| crystal | space group | case | theory | remark | result |
|---|---|---|---|---|---|
| Hf4Fe | I4/m | at 6 GPa | GGA-PBEsol | - | lowest Γ-point phonon frequency excluding acoustic modes (imaginary reported as negative) 48.74 cm-1 |
| K1 Nb1 O2 | R3m, No. 160 | - | DFT-LDA | doubtful | m_e* 0.67 m0 |
| As1 Au1 Sr2 | Fm-3m, No. 225 | in the Ba2AuAs lattice | HSE | - | mean nearest-neighbour (NN) spacing 3.462 angstrom; mean bond length between the Sr site and its 8 nearest neighbours 3.462 angstrom |
| Al1 O4 V1 | F-43m, No. 216 | - | GW (G0W0 from HSE06) | - | calculated E_gap 7.03 eV |
| Bi1 Ca2 O6 Sb1 | R-3, No. 148 | - | r²SCAN | - | m_e* 0.60 m0 |
| CsCa4P2As | P4/mmm | - | mTASK | - | calculated E_gap 2.31 eV |
| Ba1 La2 Se3 | P-3m1, No. 164 | - | r²SCAN | - | ΔE_f -2.28 eV atom⁻¹ |
| Eu1 H1 O1 | R-3m, No. 166 | (0001) plane strained biaxially by -3% | GGA-PBEsol | - | largest atomic spin magnetic moment 6.049 Bohr magnetons; energy difference ΔE with respect to the unstrained lattice 18.44 meV per atom; mean in-plane stress σ_∥ (positive = tensile) -7.826 GPa |
| S1 Sc2 | P-3m1, No. 164 | +3.6% uniaxial deformation along [1-100], cell otherwise fixed | GGA-PBEsol | without LO-TO splitting | highest-frequency Γ mode without LO–TO splitting 341 cm-1 |
| Cd1 Mg1 S4 Zn2 | P-42m, No. 111 | (001) plane strained biaxially by -1% | GGA-PBEsol | - | energy difference ΔE with respect to the unstrained lattice 0.936 meV per atom; mean in-plane stress σ_∥ (positive = tensile) -0.711 GPa |
| Al3 Cu3 Se8 Si1 | P-4, No. 81 | - | WC | - | hole effective mass m_h* harmonically averaged over directions 0.528 m0 |
| Ra1 Te3 | P-42_1m, No. 113 | - | r²SCAN | doubtful | mean electronic dielectric constant ε_∞ 9.297; isotropically averaged refractive index n(λ → ∞) 3.049 |